Simulation summary

Within r²SCAN, an interfacial Si vacancy (V_Si) at SiO₂/Si(001), model 3 (3.3 Å into the Si from interface 2, at a site bonded to 4 Si) (remark: one site in one model; the defect moves or rebonds away from this site; a nearby site is lower; a lower state of another sort isn't counted; the same calculation in HSE06 missed its lab check) is found to have a defect level (+1/-2) above EV of silicon of 0.38 eV.
a Si monovacancy near the interface between HfO₂ and Si(001) (in Si, d = 8.5 Å from interface 1 (top Si(001) face/HfO₂), site CN = 4 (Si)) was studied in HSE06 (remark: one site in one model; this method missed its lab check), where its defect level (+1/0) above EV of silicon equals 0.26 eV, its E_CBM(Si) − ε(+1/0) equals 0.86 eV, its thermodynamic charge-state transition energy (+1/0) measured from the valence band top of amorphous HfO₂ equals 2.53 eV and its E_CBM(a-HfO₂) − ε(+1/0) equals 3.02 eV.
Within HISS, V_O near the HfSiO₄/Si(001) interface (lower Si(001)/a-HfSiO₄ interface (interface 2), 5.7 Å into the a-HfSiO₄, site bonded to 2 Si) (remark: one site in one model; not converged with the cell's size; a lower structure may be missing; the same calculation in HSE06 missed its lab check) is found to have a defect level (+2/0) above EV of silicon of 0.04 eV.
A Si dangling bond (backed by three Si, a model of the Pb1 centre) with added O near the interface of Si(001)/Si₄O₅N₂ system (1.1 Å on the silicon side of interface no. 2) was studied in HSE06 (remark: one site in one model; one charge is only metastable; a lower structure may be missing; the passivant also bonds to other atoms; a nearby site is lower; a lower state of another sort isn't counted; includes a wider rearrangement of the stack; this method missed its lab check), where its defect level (0/-1) above EV of silicon equals -0.06 eV.
V_N near the Si₃N₄/Si(001) interface (3.3 Å from interface 2 in a-Si₃N₄, coordinated by 3 Si) was studied in HISS (remark: one site in one model; the same calculation in HSE06 missed its lab check), where its defect level (0/-1) above EV of silicon equals 0.23 eV.